Q: What does rev-vdW-DF2 give for Rh(hfac)(CO)2 adsorbed on Rh(111) precovered with 7.6 H per nm² (1.57 nm² cell, hfac: hexafluoroacetylacetonate)?
A: The q_Bader(ads) is -0.86 e, the work-function difference between the surface with and without the adsorbate is 0.40 eV and the highest adsorbate normal-mode frequency (harmonic approximation) is 3060 cm^-1.

Task: estimate the G0W0@ωB97X-D3(BJ)//ωB97X-D3(BJ) result for gaseous Se(NHMe)(NEtMe) (name: (ethylmethylamido)(methylamido)selenium).
Answer: EB of occupied level 7 (numbered from the HOMO, degenerate levels grouped) 13.6 eV, EB of occupied level 8 (numbered from the HOMO, degenerate levels grouped) 14.4 eV, EB of occupied level 9 (numbered from the HOMO, degenerate levels grouped) 15.0 eV, EB of occupied level 10 (numbered from the HOMO, degenerate levels grouped) 15.4 eV, EB of occupied level 11 (numbered from the HOMO, degenerate levels grouped) 15.8 eV and EB of occupied level 12 (numbered from the HOMO, degenerate levels grouped) 16.5 eV

Q: What does PBEsol ΔSCF on r²SCAN+rVV10 geometries give for an O atom (bonded to C, and to Ru of the surface; one of 4 alike) of intact adsorbed dicobalt hexacarbonyl tert-butylacetylene on bare Ru(0001) (coverage 0.63 per nm²) (remark: its lab check passed, but had no case like this; partly dissociated, with a bond stretched by over 18%)?
A: The O 1s core-level binding energy (CLBE, Fermi-level reference, aligned to one measured peak) is 530.90 eV.

Task: estimate the RPBE//rev-vdW-DF2 result for I transfer from adsorbed SiHI3 to the Si/Ti-terminated C54-TiSi2(131) surface (unit cell with a < b < c) to give SiHI2* and I* (remark: not checked against measurements).
Answer: ΔEr (each adsorbed species calculated separately) -1.20 eV